Simulation summary

| Formula | Space group | Case | Functional | Remark | Result | lab value |
|---|---|---|---|---|---|---|
| TaNb2B2 | P4/mbm | - | r²SCAN | - | volume 12.7 Å³ per atom | - |
| Ga2O3 | Pbcn | - | GGA-PBEsol | - | theoretical band gap 2.41 eV | Ga2O3 (β, C2/m): band gap 4.8 eV (298 K) |
| W4C3 | R-3m | - | GGA-PBEsol | - | density 16.40 g/cm³; mean distance to the nearest neighbour 2.128 Å; lattice constant a 3.015 Å; lattice constant c 29.76 Å; mean distance from the W site to its first shell of neighbours 2.154 Å | - |
| ordered GaP0.4As0.4Sb0.2 | R3m | -0.8% biaxial strain in the (10-10) plane | PET-MAD-S 1.6+D3(BJ) (machine-learned potential) | - | energy relative to the unstrained cell 1.195 meV/atom; mean in-plane stress, positive in tension -1.113 GPa | - |
| GaTe | - | nanosheet | HSE | - | ionization energy 5.74 eV | - |
| Ca3HfCAs2 | P-6m2 | - | MACE-MPA-0 (machine-learned potential) | without LO-TO splitting | highest zone-center phonon 474 cm⁻¹ | - |
| FeCo6 | Cmcm | - | GGA-PBEsol | - | magnetic moment 1.73 μB per atom | - |
| LiInO2 | I41/amd | -3.6% biaxial strain in the (001) plane, other dimensions held | PET-MAD-S 1.6 (machine-learned potential) | without LO-TO splitting | highest zone-center phonon 686 cm⁻¹ | - |
| SnSi4Ge5 | I-4m2 | - | GGA-PBE | - | volume 23.4 Å³ per atom | - |
| Ag5InPO6 | P312 | - | DFT-LDA | - | formation energy -1.03 eV per atom | - |
| Sr2ZrNbO6 | P4/mmm | - | GGA-PBEsol | - | density 5.581 g/cm³; mean distance to the nearest neighbour 2.193 Å; lattice constant a 4.074 Å; lattice constant c 8.164 Å; mean distance from the Nb site to its 6 nearest neighbours 2.024 Å | - |
| NaBiS2 | I41/amd | +1% biaxial strain in the (001) plane | r²SCAN | - | volume 23.6 Å³ per atom | - |
| TiSTe | - | nanosheet | SevenNet-l3i5 (machine-learned potential) | without LO-TO splitting | highest zone-center phonon 310 cm⁻¹ | - |
| PdAuSn8 | C222 | +1.5% uniaxial strain along [010] | revPBE | - | volume 26.6 Å³ per atom | - |
| Sb2STe2 | R3m | +1% biaxial strain in the (0001) plane, other dimensions held | DFT-LDA | - | lowest optical phonon at the zone centre (negative if imaginary) 51.33 cm⁻¹ | - |
| ordered Ba0.5Sr0.5Hf0.5Ti0.5O3 | Pmmm | - | rVV10 | - | theoretical smallest direct gap 2.434 eV | - |